DFT results

perovskite RbMnF3 [#221] by PBEsol (remark: not the ground state) => enthalpy of formation -2.5 eV atom⁻¹